With PBEsol, we obtain for (110) cleavage through a layer of substitutional Sn on Fe sites in iron (Im-3m) (1 Sn per 4 primitive in-plane unit cells (planar density 4.55 × 10¹⁴ cm⁻²), electrically neutral cell, fracture plane between layers initially 1.97 Å apart) (remark: not checked against measurements) a change in the rigid work of separation per Sn atom (from the pure crystal's) of -1.62 eV, a peak traction (in rigid separation) of 33.3 GPa and a relative change in the peak traction (from the pure crystal's) of -17.6 %. With r²SCAN, we obtain for (100) cleavage through a layer of substitutional Sn on Cu sites in copper (Fm-3m) (1 Sn per 4 primitive in-plane unit cells (planar density 3.92 × 10¹⁴ cm⁻²), electrically neutral cell, fracture plane between layers initially 1.79 Å apart) (remark: not checked against measurements) a change in the rigid work of separation per Sn atom (from the pure crystal's) of -1.13 eV, a peak traction (in rigid separation) of 19.2 GPa and a relative change in the peak traction (from the pure crystal's) of -18.5 %.